First-principles data

Formula; Case; Theory; Electronic energy of the quartet relative to the doublet [eV]
gaseous Os(OH)3; name: trihydroxoosmium; B2GP-PLYP-D3(BJ)//ωB97X-D3(BJ); 0.48
gaseous WOBr2⁻; doublet, anion of: dibromooxotungsten; r²SCAN-D4//ωB97X-D3(BJ); 0.35